## GaAl2P2As (P3m1), +2% uniaxial strain along [11-20]
PET-OMAD-S (machine-learned potential) results
mean atomic volume: 21.3 Å3/atom

## Ca2CuZn3 (R-3m)
r2SCAN+SOC results
mean atomic volume: 18.9 Å3/atom

## Ga₃AlZn₄P₄O₄ (P1, No. 1)
DFT (PBEsol) results
mean atomic volume: 15.5 Å3/atom

## AgScMg₄ (P4/mmm, No. 123)
DFT (r2SCAN) results
mean atomic volume: 21.2 Å3/atom

## Sn₂S₃Te (Pmn2₁, No. 31)
r2SCAN+rVV10 results
mean atomic volume: 25.9 Å3/atom

## CoZnTi₄N₂ (Amm2, No. 38), under biaxial strain of -2.4% in the (010) plane
DFT (r2SCAN) results
mean atomic volume: 11.5 Å3/atom

## In2AlGaPAs3 (Cm)
DFT (PBEsol) results
mean atomic volume: 24.6 Å3/atom

## CaPd3Au2 (Cmmm)
DFT (r2SCAN) results
mean atomic volume: 18.9 Å3/atom